GGA-PBEsol gives Ti₂In intermetallic (I4/mmm) a density of 6.452 g/cm³, a mean distance to the nearest neighbour of 2.847 Å, a lattice constant a of 2.887 Å, a lattice constant c of 13.00 Å and a mean distance from the In site to its 12 nearest neighbours of 2.999 Å.